compound	space group	case	method	remark	result
InGaZnO4 (amorphous, 6.9 surface OH per nm²)	-	surface O atom (bonded to Ga, and to Hf of the adsorbate; 0.3 Å below the adsorbate-free surface's top heavy atom) beside the adsorbed product of the step O-H* + Hf(NMe2)4 → O-Hf(NMe2)3* + HNMe2, coverage = 0.86/nm2	HSE06 ΔSCF on r2SCAN+rVV10 geometries	its lab check passed, but had no case like this; one small patch, and a learned potential made the glass; the surface is metastable, as it has a lower form; the product may have lower forms	O 1s XPS binding energy referred to the vacuum level of the surface before adsorption and calibrated to a single measured peak 534.88 eV; EB(O 1s) − EB(substrate O 1s) 0.34 eV
alpha-quartz SiO2	-	O monovacancy neighboring P at the Si position, charge -1, atom: P with 2 O at 1.67 to 1.68 Å and 1 Si at 2.33 Å, part of the defect	HSE06 ΔSCF on r2SCAN geometries	such values missed their lab check, which had only other elements	P 2p BE shift referenced to the phosphorus-on-silicon defect with charge +1 -6.58 eV
c-Si	-	C interstitial defect neighboring a substitutional In dopant, charge 0, spin 1/2, about Cs symmetry, nucleus: Si with 4 Si at 2.32 to 2.36 Å, 3.36 Å from the atom with the most spin, mean of 2 alike	hybrid DFT (HSE06)	sensitive to the k-mesh; the isotropic part lacks core polarization	²⁹Si principal hyperfine coupling constant (smallest in magnitude) -38.0 MHz; intermediate-magnitude principal value of the ²⁹Si hyperfine tensor -38.6 MHz; largest-magnitude principal component of A(²⁹Si) -55.9 MHz
bare W(110)	-	(cyclopentadienyl)trimethoxohafnium adsorbed, 1.13 nm² cell	transition-state theory on r2SCAN+rVV10	-	Arrhenius activation energy of molecular desorption at 250 °C 3.77 eV; base-10 logarithm of the Arrhenius A factor for non-dissociative desorption in s⁻¹ at 250 °C 23.2; decadic logarithm of the molecular desorption rate constant in s⁻¹ at 150 °C -21.8; decadic logarithm of the molecular desorption rate constant in s⁻¹ at 250 °C -13.2; decadic logarithm of the molecular desorption rate constant in s⁻¹ at 350 °C -7.4; decadic logarithm of the molecular desorption rate constant in s⁻¹ at 450 °C -3.2
o-HfO2	No. 29	Mo interstitial defect, chemical potentials referenced to the elemental phases	hybrid DFT (HSE06)	a lower state may be missing; a hybrid suits this metal reservoir poorly; not checked against measurements	formation energy at the VBM for charge state +1 2.56 eV; formation energy at the VBM for charge state 0 6.86 eV
Ru(0001) slab with an ordered (2×2) overlayer of O adatoms in threefold hcp positions (¼ monolayer)	-	B atom (in B2H5; bonded to 3 H and B, and to 2 Ru of the surface; one of 2 alike) of reacted B2H6 (split into B2H5 (on Ru) and H (on Ru)), coverage = 0.99/nm2	PBEsol ΔSCF on r2SCAN+rVV10 geometries	not checked against measurements; other products may be lower	B 1s core-level shift relative to B bonded to 4 H and one B in gas-phase B2H6 after adding the work function of the adsorbate-free surface -2.73 eV
α-Al2O3	-	N at the O position neighboring N at the O position, energetically preferred configuration in each charge state	hybrid DFT (HSE06)	not checked against measurements	(+2/+1) level relative to the valence band maximum 2.10 eV; pressure coefficient of the (+2/+1) transition level relative to the valence band maximum -17 meV/GPa; pressure derivative of the (+2/+1) level depth below the conduction-band minimum 68 meV/GPa